DFT results

crystal & symmetry & system & functional & remark & result & measured \\
\hline
Ag$_2$Cu$_3$Al$_8$(110) slab & #65 & 6.8 Å film & AM05 & doubtful & average DOS within approximately ±0.2 eV of the Fermi level 0.373 states/eV per atom & - \\
Ta$_3$Nb$_2$Au & #123 & - & PET-OMAD-S (machine-learned potential) & - & cell volume per atom 17.5 Å³ per atom & - \\
Mg$_2$Th & #227 & neutral thorium on the magnesium site, 24-atom cell & PBEsol & - & average DOS within approximately ±0.4 eV of the Fermi level 1.012 states/eV per atom & - \\
Rh$_3$In(100) slab & #59 & 9.0 Å film & HSE12 & doubtful: it includes the strain energy of another functional's geometry & γ$_{surf}$ 1.56 J/m^2 & - \\
VHf$_2$Se$_4$S$_2$ & #12 & - & r2SCAN+rVV10 & - & computed band gap 0.00 eV & - \\
MgPt$_4$Ni$_2$Pd$_2$ & #44 & - & PBEsol+DMFT & - & maximum dynamically screened moment of a d shell in the paramagnetic state 0.383 Bohr magnetons; largest instantaneous d-shell magnetic moment 1.038 Bohr magnetons; QP mass enhancement 1.541 & - \\
4H hexagonal metallic silver & - & antimony substitutional (site 1 of 2), 1 in 36 & LDA & doubtful: it includes the strain energy of another functional's geometry & energy of substitution 0.02 eV & - \\
CuSiO3 & Pmma & Cd substituting for Cu, 1 in 8 & r2SCAN & not the ground state & net spin magnetisation per cell 7 Bohr magnetons; largest local magnetic moment (spin contribution) 0.700 Bohr magnetons & - \\
MnRh2Al & Fm-3m & - & PBEsol & - & unit cell dimension a 5.959 Å; mass density 9.031 g/cm3; average nearest-neighbor distance 2.580 Å; average distance d$_{avg}$ from Al to the 8 nearest atoms 2.580 Å & a = 6.022 Å (L2_1 Heusler) \\
BaMn$_2$Bi$_2$(100) slab & #139 & 9.1 Å film & HSE06 & not the ground state & average DOS within approximately ±0.2 eV of the Fermi level 0.296 states/eV per atom; spin polarisation near the Fermi level -40.24 %; largest local magnetic moment (spin contribution) 4.480 Bohr magnetons & - \\
gallium mononitride (GaN) & #136 & neutral nitrogen vacancy defect, 32-atom cell & r2SCAN & - & average outward movement of the atoms coordinating the defect site -0.057 Å; largest host-atom relaxation distance 0.112 Å & - \\
Co$_4$B$_6$O$_{13}$ & #217 & - & rMS-RPBEl & not the ground state & largest local magnetic moment (spin contribution) 2.654 Bohr magnetons & - \\